DFT results

NiBaBr6 [R-3m] by WC → density of states within about 0.2 eV of the Fermi energy 0.390 states/eV per atom